We ran optB88-vdW//rev-vdW-DF2 on the SiBr2N(CH3)2/TiSi2(021) adsorption system (C49 phase, Si outermost layer, axes ordered a < c < b) (remark: the same calculation in rev-vdW-DF2 missed its lab check; some starts fell apart, so it may be short-lived) and found that its formation energy, gas references CH4, NH3, SiH4, HBr and H2 is -1.45 eV. When CH adsorbed on N/Ti-terminated TiN(100) is calculated with r2SCAN+rVV10//rev-vdW-DF2 (remark: the same calculation in rev-vdW-DF2 missed its lab check), the formation energy relative to CH4(g) and H2(g) is 2.51 eV. We ran optB88-vdW//rev-vdW-DF2 on adsorbed CH3CH(CH3)O on Mo(110) (remark: the same calculation in rev-vdW-DF2 missed its lab check) and found that its formation energy relative to CH4(g), H2O(g) and H2(g) is 0.10 eV. We ran rev-vdW-DF2 on Sc(CH3C(CH2)CH3)Cp2 adsorbed on Al/Sc-terminated Al3Sc(111) (remark: this method missed its lab check; some starts fell apart, so it may be short-lived) and found that its energy of formation from Sc(s), CH4(g) and H2(g) is 11.27 eV. When SiH3SiH2 adsorbed on the (10-12) facet of TaSi2 with Si as the terminating layer is calculated with r2SCAN+rVV10//rev-vdW-DF2 (remark: the same calculation in rev-vdW-DF2 missed its lab check), the formation energy relative to SiH4(g) and H2(g) is -1.56 eV. We ran optB88-vdW//rev-vdW-DF2 on Ru(cyclo[C(C(CH3)2)CHCHC(CH3)CHCH]) adsorbed on Ru(0001) (remark: the same calculation in rev-vdW-DF2 missed its lab check) and found that its energy of formation from Ru(s), CH4(g) and H2(g) is 7.73 eV. When CH3C(CH3)NCCH3 adsorbed on Si-terminated CoSi2(111) is calculated with optB88-vdW//rev-vdW-DF2 (remark: the same calculation in rev-vdW-DF2 missed its lab check), the formation energy relative to CH4(g), NH3(g) and H2(g) is 4.12 eV. We ran RPBE//rev-vdW-DF2 on atomic H coadsorbed with 3.7 preadsorbed N atoms per nm² on Ir(211) (1.09 nm² surface supercell) (remark: the same calculation in rev-vdW-DF2 missed its lab check on clean surfaces) and found that its H2(g)-referenced formation energy is -0.27 eV and its change in adsorption energy relative to the clean surface (positive = weaker binding) is 0.38 eV. We ran HSE06 on a substitutional nitrogen impurity (N_O) in amorphous In2O3 (O site, d(In–O) = 2.02, 2.10, 2.16 Å in the defect-free cell, EF = E_CBM, chemical potentials from ½N2 and ½O2) (remark: a learned potential made the glass; not checked against measurements, and a related check on crystals missed; a single hole may be bound too weakly; one site in one model) and found that its E_form, charge state 0 is 4.56 eV. We ran RPBE//rev-vdW-DF2 on SiN(CH3)2 adsorbed on the (111) facet of NiSi2 with Si as the terminating layer (remark: the same calculation in rev-vdW-DF2 missed its lab check) and found that its reaction energy of formation from gaseous CH4, NH3, SiH4 and H2 is 2.19 eV. We ran r2SCAN+rVV10//rev-vdW-DF2 on adsorbed CH2CHO on Cu(111) (remark: the same calculation in rev-vdW-DF2 missed its lab check) and found that its formation energy relative to CH4(g), H2O(g) and H2(g) is 2.52 eV. When Al(CH3)Cl adsorbed on the (110) facet of Al3Ti with Al as the terminating layer is calculated with optB88-vdW//rev-vdW-DF2 (remark: the same calculation in rev-vdW-DF2 missed its lab check), the E_form using solid Al and CH4, HCl and H2 gases as references is -1.81 eV. When Rh(cyclo[CH2CH2CHCHCH2CHCHCH])(EtCp) adsorbed on Rh(211) is calculated with optB88-vdW//rev-vdW-DF2 (remark: the same calculation in rev-vdW-DF2 missed its lab check; some starts fell apart, so it may be short-lived), the energy of formation from Rh(s), CH4(g) and H2(g) is 11.32 eV. When the O-site Cl dopant in amorphous InGaZnO (In/Ga/Zn = 2/3/1) (O site, original bond lengths 1.83 Å (Ga), 2.01 Å (In), 2.33 Å (In), Fermi energy at the CBM, relative to ½Cl2 and ½O2) is calculated with r2SCAN (remark: a learned potential made the glass; not checked against measurements; one site in one model), the E_form, charge state +1 is 2.07 eV. We ran r2SCAN on interstitial O in amorphous In-Ga oxide (In:Ga = 1:1) (at a site where it rests at charge 0 as a peroxide ion, with O bonded to Ga at 1.92 Å, Ga at 2.08 Å, In at 2.56 Å, and O bonded to Ga at 2.07 Å, In at 2.12 Å, Fermi level at the conduction band minimum, against ½O2) (remark: a learned potential made the glass; not checked against measurements, and a related check on crystals missed; a single hole may be bound too weakly; one site in one model) and found that its E_form, charge state -1 is 0.47 eV. We ran HISS on O_i in a-In-Ga-Zn-O (In:Ga:Zn = 2:1:3) (at a site where it rests at charge 0 as a peroxide ion, with O bonded to Zn at 2.14 Å, In at 2.27 Å, In at 2.34 Å, and O bonded to Zn at 2.06 Å, Zn at 2.07 Å, Ga at 2.23 Å, Fermi level at the conduction band minimum, against ½O2) (remark: a learned potential made the glass; not checked against measurements, and a related check on crystals missed; one site in one model) and found that its E_form, charge state 0 is -0.15 eV. When adsorbed CHCHCH on Ni(111) is calculated with r2SCAN+rVV10//rev-vdW-DF2 (remark: the same calculation in rev-vdW-DF2 missed its lab check), the formation energy relative to CH4(g) and H2(g) is 3.31 eV. We ran HISS on the O-site N dopant in amorphous InGaZnO (In/Ga/Zn = 3/2/1) (O site, d(O–Ga) = 1.85, 1.97 Å and d(O–In) = 2.25, 2.63 Å in the defect-free cell, EF = E_CBM, chemical potentials from ½N2 and ½O2) (remark: a learned potential made the glass; not checked against measurements, and a related check on crystals missed; a single hole may be bound too weakly; one site in one model) and found that its E_form, charge state 0 is 4.61 eV. When an O vacancy near the interface of amorphous HfO2 on amorphous In2O3 (4.2 Å into the amorphous In2O3 from interface 2, at a site bonded to 4 In, Fermi level at the VBM of amorphous In2O3, against O2 molecules) is calculated with r2SCAN (remark: one site in one model; the defect moves or rebonds away from this site; not converged with the cell's size; a lower structure may be missing; not checked against measurements), the E_form(q = +2) is -1.82 eV. When V_O near the SiO2/Si0.75Ge0.25(110) interface, Si0.75Ge0.25 strained to Si (molecular O2 reference state, Fermi level at Ev of Si0.75Ge0.25, site bonded to 2 Si lying 5.5 Å into amorphous SiO2 from interface 2) is calculated with r2SCAN (remark: one site in one model; not converged with the cell's size; not checked against measurements), the E_form(q = +2) is 9.02 eV. We ran optB88-vdW//rev-vdW-DF2 on the SiCl2I adsorbate on the Si termination of HfSi(210) (axis convention b < c < a) (remark: the same calculation in rev-vdW-DF2 missed its lab check) and found that its reaction energy of formation from gaseous HCl, SiH4, HI and H2 is -4.56 eV. We ran HISS on Cl_i in a-In-Ga-Zn-O (In:Ga:Zn = 1:1:2) (relative to ½Cl2 with EF at the conduction band minimum, for a site whose q = -1 configuration is chloride, Cl bridging Zn at 2.37 Å and In at 2.68 Å) (remark: a learned potential made the glass; not checked against measurements; one site in one model) and found that its E_form, charge state -1 is -2.09 eV. We ran r2SCAN on a substitutional nitrogen impurity (N_O) in amorphous InGaZnO4 (original O coordination: 1 Ga at 1.85 Å, 1 Zn at 2.05 Å, 2 In at 2.16 and 2.55 Å, electron chemical potential at the CBM, referred to half a molecule each of N2 and O2) (remark: a learned potential made the glass; not checked against measurements, and a related check on crystals missed; a single hole may be bound too weakly; one site in one model) and found that its E_form, charge state 0 is 4.59 eV. When a peroxide defect formed by hole self-trapping (charge state +2) in amorphous In-Ga-Zn-O (In:Ga:Zn = 1:3:2) (on atoms within a few Å of an O site at the top of the valence band, originally bonded to Zn at 1.93 Å, Zn at 2.07 Å, In at 2.09 Å, Zn at 2.14 Å, Fermi level at the conduction band minimum, against the perfect film) is calculated with DD-PBE0 (remark: a learned potential made the glass; not checked against measurements, and a related check on crystals missed; one site in one model), the E_form, charge state +2 is 5.41 eV. We ran optB88-vdW//rev-vdW-DF2 on CH2C on the mixed aluminum/rhodium-terminated RhAl (110) surface (remark: the same calculation in rev-vdW-DF2 missed its lab check) and found that its formation energy relative to CH4(g) and H2(g) is 2.64 eV. We ran RPBE//rev-vdW-DF2 on Mo/N-terminated β-Mo2N(001) with adsorbed MoO2(NH2)Br (remark: the same calculation in rev-vdW-DF2 missed its lab check) and found that its ΔE_form, energy zero set by solid Mo and HBr, NH3, H2O and H2 gases is -3.88 eV. When a peroxide defect formed by hole self-trapping (charge state +2) in amorphous In-Ga-Zn-O (In:Ga:Zn = 3:1:2) (on atoms within a few Å of an O site at the top of the valence band, originally bonded to Zn at 1.95 Å, Zn at 2.00 Å, In at 2.08 Å, Zn at 2.39 Å, Fermi level at the conduction band minimum, against the perfect film) is calculated with HSE06 (remark: a learned potential made the glass; not checked against measurements, and a related check on crystals missed; one site in one model), the E_form, charge state +2 is 1.95 eV. When fluorine incorporated in place of oxygen in an amorphous Ga-Zn-O network (Ga-to-Zn ratio of 1 to 5) (O position with first-shell Ga at 1.82, 1.84 Å and Zn at 1.98 Å in the undefected host, EF at the CB minimum, (1/2)F2 and (1/2)O2 as energy references) is calculated with HSE06 (remark: a learned potential made the glass; not checked against measurements; one site in one model; the ion has left its site, so it's more like an interstitial near a neutral vacancy), the E_form, charge state -1 is 0.09 eV. When SiI2N(C(CH3)(NCH3))(CH3) adsorbed on Si-terminated MnP-type RhSi(011) (axes b < a < c) is calculated with RPBE//rev-vdW-DF2 (remark: the same calculation in rev-vdW-DF2 missed its lab check; some starts fell apart, so it may be short-lived), the formation energy, gas references CH4, NH3, SiH4, HI and H2 is 3.06 eV. We ran DD-PBE0 on an interstitial H2O (molecular or as 2 OH) in a-In-Ga-Zn-O with In:Ga:Zn = 1:2:1 (at a site beside a void where it rests at charge 0 as two hydroxyls, with O bonded to In at 2.12 Å, In at 2.13 Å, and O bonded to Ga at 1.92 Å, Ga at 1.99 Å, Fermi level at the conduction band minimum, against water vapour) (remark: a learned potential made the glass; not checked against measurements, and a related check on crystals missed; without dispersion; one site in one model; includes a lasting rearrangement of the glass) and found that its E_form, charge state 0 is -1.28 eV. When interstitial H near the interface of amorphous ZrO2 on amorphous Al2O3 (5.8 Å into the amorphous ZrO2 from interface 2, bonded to 1 O at charge +1, bonded to 2 Zr at charge -1, Fermi level at the VBM of amorphous ZrO2, against H2 molecules) is calculated with HSE06 (remark: one site in one model; the H stays a proton, with its electrons on the stack's own atoms; not checked against measurements), the E_form(q = 0) is 0.96 eV. We ran RPBE//rev-vdW-DF2 on Ta(NH)Br2/ε-TaN(10-11) (N-terminated surface) (remark: the same calculation in rev-vdW-DF2 missed its lab check) and found that its E_form using solid Ta and HBr, NH3 and H2 gases as references is -4.58 eV.